Calculated properties

Rb2AgTlF6 (C2/m), +1% strain applied along the [100] axis by r2SCAN meta-GGA (remark: doubtful) → hole effective mass mh* harmonically averaged over directions 1.895 mₑ
Nb2Si2CGe3 (Cmm2), lattice fixed to that of Pb2Si2CGe3 by r2SCAN+rVV10 → density of states within about 0.2 eV of the Fermi energy 0.766 states/eV per atom
Mg2HgZnS4 (I-42m), under +1.5% shear between [100] and [001] by vdW-DF-cx → theoretical lowest direct bandgap 1.861 eV
BaCa3S4 (P4/mmm), lattice fixed to that of BaSr3S4 by r2SCAN meta-GGA → theoretical lowest direct bandgap 2.795 eV
NaNi2AlSe4 (I-42m) by PET-OMat-S (machine-learned potential) → wavenumber of the lowest-lying optical phonon at the Brillouin zone centre (negative if imaginary) 69.79 1/cm
Ba2Ca2SbBiSe (I4mm) by HSE06 hybrid DFT → atomic volume 38 Å3/atom
D022 VAl3 (I4/mmm) by DFT-LDA → theoretical E_gap 0.0 eV
CaLa2CoO6 (R-3) by vdW-DF-cx → total magnetic moment per atom 0.1 Bohr magnetons per atom
In3AsSb2 (P-3m1), P3m1 ordered phase, 17% dissimilar pairs by HSE06 hybrid DFT (remark: doubtful: a label or description may not fit the structure that was computed) → density of states within about 0.4 eV of the Fermi energy 0.428 states/eV per atom
BaCaRuGaO6 (F-43m) by DFT (PBEsol) (remark: not the ground state; without LO-TO splitting) → top zone-centre optical mode 790 1/cm
Pb5S2SeTe2 (I4mm), +2% biaxial strain in the (110) plane by r2SCAN meta-GGA → CBM effective mass 0.54 mₑ
ZrNb2AlC2 (P63/mmc) by SOGGA → density of states within about 0.4 eV of the Fermi energy 0.295 states/eV per atom
RbHgTlCl6 (P312) by HSE06 hybrid DFT → elastic modulus C33 13.60 GPa, elastic modulus C44 5.04 GPa, VRH Poisson's ratio 0.410, polycrystalline P-wave velocity 2.181 km s⁻¹, polycrystalline transverse sound velocity 0.852 km s⁻¹, elastic-constant Debye temperature TD 89.33 K
YAgSe2 (C2/m), under biaxial strain of -3% in the (100) plane by r2SCAN meta-GGA → distance from Ag to its farthest first-shell neighbor 2.962 Å, out-of-plane strain ε⊥ for the (100) orientation 2.346 %
Li2InBS4 (Aem2) by DFT (PBEsol) → atomic volume 19 Å3/atom
La2InTe (Pmmm) by r2SCAN meta-GGA → formation energy per atom -1.2 eV per atom